DFT results

Compound	Space group	Case	Theory	Computed max. energy gap near EF [eV]	Computed energy of the lowest unoccupied state relative to the highest occupied state [eV]
Ge	P43212	Sn substituting for Ge (site 1 of 2), 1 in 48	DFT-HSE06	0.849	0.849
sodium diselenide	P6₃/mmc	-	DFT-HSE06	1.442	1.442
PtTeSe4	-	Li substituting for Pt in a sheet, 12.5% Li	DFT-HSE06	0.899	0.000
sodium hydrogen selenide	Ama2	-	DFT (LDA)	2.371	2.371